First-principles data

Al-substituted polar orthorhombic HfO<sub>2</sub> with Al on 12.5% of cation sites and 3.12% of the O sites vacant to compensate it, (111)-oriented film at 0% epitaxial strain, biaxial, one Hf<sub>28</sub>Al<sub>4</sub>O<sub>62</sub> special quasirandom structure, uniform switching in which polar layers become spacers and vice versa by r2SCAN (remark: not checked against measurements; a more distorted form of the stress-free polar phase is lower; another path to the same state is lower) → activation barrier for ferroelectric switching 17.3 meV per formula unit